r2SCAN+D3(BJ) run on Ga₄Al₃N₅AsP (Cm) (remark: doubtful: it includes the strain energy of another functional's geometry) finished: mixing energy relative to Ga₄Al₃N₅P₂ and Ga₄Al₃N₅As₂ in the Cm structure = 1.890 meV/atom